[HSEsol] Zr3GeO8 (space group I-42m), platinum incorporated on the zirconium sublattice (4-fold site), 1 in every 12 substituted: computed maximum gap around the Fermi energy = 3.871 eV, computed E_gap (HOMO-LUMO) = 3.871 eV
[GW (G0W0@PBEsol)] calcium pyrotantalate (Ca2Ta2O7) (space group C2/m), niobium incorporated on the tantalum sublattice, 1 in every 6 substituted: computed maximum gap around the Fermi energy = 6.263 eV, computed E_gap (HOMO-LUMO) = 6.263 eV
[HSE] AgNCO (space group P21/m): computed maximum gap around the Fermi energy = 3.429 eV, computed E_gap (HOMO-LUMO) = 3.429 eV
[HSE] HfSn2GeO8 (space group Cm), neutral oxygen vacancy (site 1 of 8), 36-atom supercell: computed maximum gap around the Fermi energy = 3.575 eV, computed E_gap (HOMO-LUMO) = 3.575 eV
[MN12-SX] PdSi3P4 (space group I-42m), germanium incorporated on the silicon sublattice (site 2 of 2), 1 in every 12 substituted: computed maximum gap around the Fermi energy = 0.951 eV, computed E_gap (HOMO-LUMO) = 0.951 eV
[HSE] Sr3Bi2 (space group R-3c), neutral Xe interstitial, 30-atom cell: computed maximum gap around the Fermi energy = 0.735 eV, computed E_gap (HOMO-LUMO) = 0.735 eV
[DFT-LDA] Sn3Ge3Se4Te2 (space group Cm), arsenic incorporated on the tellurium sublattice (next to 4 Ge and 2 Sn), 1 in every 6 substituted: computed maximum gap around the Fermi energy = 0.296 eV, computed E_gap (HOMO-LUMO) = 0.000 eV
[DD-PBE0] MgO8Cl2 (space group P2_1/c), sulfur incorporated on the oxygen sublattice (site 4 of 4), 1 in every 32 substituted: computed maximum gap around the Fermi energy = 7.741 eV, computed E_gap (HOMO-LUMO) = 7.741 eV